- As7Ni12Yb2 [P-6], Co_Ni defect (9-fold site), 8.33% Co doping: HSEsol average DOS within approximately ±0.4 eV of the Fermi level 0.402 states/eV per atom
- Au4Ga2Mg2Sr3 [P-3m1]: r2SCAN+SOC average DOS within approximately ±0.4 eV of the Fermi level 0.487 states/eV per atom
- Cu2GaGeLa [I4mm], Au_Ga defect, sublattice concentration 1/5: r2SCAN+SOC average DOS within approximately ±0.4 eV of the Fermi level 0.396 states/eV per atom
- AlCa2Sr [P4/mmm]: BEEF-vdW average DOS within approximately ±0.4 eV of the Fermi level 0.943 states/eV per atom
- In2Pt3 [P63/mmc], Rh_Pt defect, sublattice concentration 1/24: DFT-r2SCAN average DOS within approximately ±0.4 eV of the Fermi level 0.272 states/eV per atom
- Y4AsPSe2 [P2/m]: rev-vdW-DF2 average DOS within approximately ±0.4 eV of the Fermi level 0.322 states/eV per atom
- Co3MoSi5 [I-4m2], neutral Si_Co defect (next to 8 Si), supercell size: 36 atoms: DFT (LDA) average DOS within approximately ±0.4 eV of the Fermi level 0.354 states/eV per atom
- S2Sb6Se2Te5 [P-1]: HISS (remark: doubtful) average DOS within approximately ±0.4 eV of the Fermi level 0.018 states/eV per atom
- Al3MoNb12 [Pmmm], neutral V_Nb defect (site 5 of 5), supercell size: 32 atoms: DFT-r2SCAN average DOS within approximately ±0.4 eV of the Fermi level 0.923 states/eV per atom
- AuIn2 [Fm-3m], Hg_In defect, sublattice concentration 1/16: BEEF-vdW average DOS within approximately ±0.4 eV of the Fermi level 0.384 states/eV per atom
- Rh2Ti2Y [I4/mmm], neutral Ti_Rh defect, supercell size: 25 atoms: mBEEF average DOS within approximately ±0.4 eV of the Fermi level 0.915 states/eV per atom
- IrTi2Zr [Ama2]: DFT-r2SCAN (remark: doubtful) average DOS within approximately ±0.4 eV of the Fermi level 1.252 states/eV per atom
- Hf2NiZr [P4/mmm], Au_Ni defect, sublattice concentration 1/8: DFT-HSE06 average DOS within approximately ±0.4 eV of the Fermi level 0.777 states/eV per atom
- CsCl-type RhIn [Pm-3m]: DFT (LDA) average DOS within approximately ±0.4 eV of the Fermi level 0.504 states/eV per atom
- Ca4Cd3CuO8 [I4/mmm]: DFT-PBEsol average DOS within approximately ±0.4 eV of the Fermi level 0.174 states/eV per atom
- CoPd8 [I4/mmm]: OFR2 average DOS within approximately ±0.4 eV of the Fermi level 1.208 states/eV per atom, DOS spin polarization near EF -24.38 %, max. atomic spin moment ms 2.199 μ_B
- GeHfPd [P63mc]: r2SCAN+SOC average DOS within approximately ±0.4 eV of the Fermi level 0.238 states/eV per atom
- BY [R-3m]: DFT-r2SCAN average DOS within approximately ±0.4 eV of the Fermi level 0.701 states/eV per atom
- LaO3Ti [P-1], neutral V_La defect, supercell size: 30 atoms: rev-vdW-DF2 (remark: doubtful: the average over energy may be far from the value at the Fermi level itself, and can even change the other way) average DOS within approximately ±0.4 eV of the Fermi level 0.168 states/eV per atom
- Al4La [I4/mmm], neutral V_Al defect (4-fold site), supercell size: 25 atoms: DFT-r2SCAN average DOS within approximately ±0.4 eV of the Fermi level 0.443 states/eV per atom
- BaIn2Y [P4/mmm], neutral V_In defect, supercell size: 32 atoms: DFT-HSE06 average DOS within approximately ±0.4 eV of the Fermi level 0.540 states/eV per atom
- Al3Cu2 [P-3m1], Si_Al defect (6-fold site), sublattice concentration 1/18: r2SCAN+SOC average DOS within approximately ±0.4 eV of the Fermi level 0.242 states/eV per atom
- Al4FeIr2 [P4/mmm]: OFR2 average DOS within approximately ±0.4 eV of the Fermi level 0.328 states/eV per atom
- In3PtY4 [P4/mmm], Au_Pt defect, sublattice concentration 1/4: r2SCAN+SOC average DOS within approximately ±0.4 eV of the Fermi level 0.548 states/eV per atom
- Sc5SbTe5 [P-1]: DFT-PBEsol average DOS within approximately ±0.4 eV of the Fermi level 0.413 states/eV per atom
- Cl6Fr2Ta [Fm-3m], S_Cl defect, sublattice concentration 1/24: OFR2 average DOS within approximately ±0.4 eV of the Fermi level 0.726 states/eV per atom
- AgPt6Zr [P4/mmm], Zn_Pt defect (next to 4 Ag and 8 Pt), 16.7% Zn doping: r2SCAN+SOC average DOS within approximately ±0.4 eV of the Fermi level 0.412 states/eV per atom
- Ba2CaSr [P4mm], neutral Ba_Ca defect, supercell size: 32 atoms: r2SCAN+SOC average DOS within approximately ±0.4 eV of the Fermi level 1.339 states/eV per atom
- GaGeLaRh2 [I4mm], neutral V_La defect, supercell size: 25 atoms: mBEEF average DOS within approximately ±0.4 eV of the Fermi level 0.443 states/eV per atom
- Cr4HfTi [F-43m], neutral Hf_Cr defect, supercell size: 24 atoms: DFT-r2SCAN average DOS within approximately ±0.4 eV of the Fermi level 0.728 states/eV per atom
- MgPd2Ga [P4/mmm], Zn substituting for Ga, 1 in 8: DFT-r2SCAN average DOS within approximately ±0.4 eV of the Fermi level 0.377 states/eV per atom
- AlB2-type B2Mo, Se_B defect, 6.25% Se doping: MS1 average DOS within approximately ±0.4 eV of the Fermi level 0.277 states/eV per atom